[r2SCAN+U] Ca2MnNb2O8 (C2/c): volume = 12.6 A^3/atom
[r2SCAN meta-GGA] Mg2Au8Ge (Immm): volume = 17.9 A^3/atom